Computed values

According to DFT-r2SCAN, a magnesium substitutional on titanium in anatase TiO2 (net spin 2 μB at charge +2 and 1 μB at charge +1) (remark: the same atoms are lower as another defect; one charge would lose its carrier to a band; such energies were too low in their lab check) has an Eem for electron capture at q = +2 (vertical, if radiative) of 1.53 eV.
At the r2SCAN+rVV10 level, a top Zr atom (originally bonded to 6 F) carrying 2 acnac (the surface has 2 F fewer; acnac = 4-iminopent-2-en-2-olate) on (100) surface of β-ZrF4 (1.54 nm² cell) (remark: a state may be metastable; crowded by its periodic images) shows a q_Bader(Zr) of 2.81 e, a total Bader charge of the ligands of -1.02 e, an outward displacement Δz of the zirconium atom of 0.15 angstrom, a bond length from the Zr atom to its nearest bonded surface atom of 2.12 angstrom and a CN of Zr to the surface (remaining bonds, excluding ligands) of 5.
According to DFT-r2SCAN, a pair made of a scandium substitutional on silicon and a beryllium substitutional on silicon in 4H-SiC [P63mc, #186] (4H polytype, charge -1, on the Si site with 4 C at 1.88 to 1.89 Å) (remark: HSE06 may give another structure) has a Bader charge of one C atom 3.4 Å from the defect center of -2.68 e, a Bader charge of one Si atom 3.5 Å from the defect center of 2.73 e, a Bader charge of one C atom 3.5 Å from the defect center of -2.62 e, a Bader charge of one Si atom 3.9 Å from the defect center of 2.74 e and a Bader charge of one Si atom 4.0 Å from the defect center of 2.73 e.
According to LAK on r2SCAN geometries, an In atom (bonded to 6 O; 3.85 Å from the defect) at interstitial H (charge -1; as a hydroxyl; nearest metals In at 2.4 Å, In at 2.6 Å, Zn at 2.7 Å, Zn at 2.7 Å and In at 2.8 Å) in amorphous In-Zn-O with In:Zn = 2:1 (remark: such values missed their lab check, which had only other elements; a learned potential made the glass; it may ionize in a larger cell; metals trap two of the electrons, and in HSE06 such forms are almost never as stable as charge +1) has a QCC C_Q for In-115 of -177 MHz.